When gaseous W(CO)2(PH3)⁺ (doublet, cation of: dicarbonyl(phosphine)tungsten) is calculated with ωB97X-D3(BJ) (remark: a ground state's spin is unsure), the distance between the central W atom and a coordinating C atom is 1.944 angstrom, the d(W–P) is 2.383 angstrom, the angle subtended at W by two C atoms is 80 deg, the smallest C–W–P bond angle is 87 deg and the maximum C-W-P angle is 91 deg. We ran ωB97X-D3(BJ) on the transition state of the gas-phase ligand exchange WH2Cp2 + Al(CH3)3 → WH2(CH3)Cp + Al(CH3)2Cp (along the singlet reaction coordinate) and found that its length of the breaking W–C bond is 2.09 angstrom, its MBO(W–C) for the breaking bond is 2.38, its length of the breaking Al–C bond is 2.42 angstrom, its MBO(Al–C) for the breaking bond is 0.30, its distance between the W and C atoms of the bond being made is 2.26 angstrom and its Mayer bond order of the developing tungsten–carbon bond is 0.89. When gaseous W(iBu)Cl5 is calculated with PBE0-D3(BJ), the distance from the central W to the ligand C atom is 2.177 angstrom, the shortest W-Cl bond in the coordination sphere of the central atom is 2.267 angstrom, the longest center-to-ligand W-Cl distance is 2.374 angstrom, the IAO charge on the central W is 1.30 e and the Bader partial charge on the W centre is 2.40 e.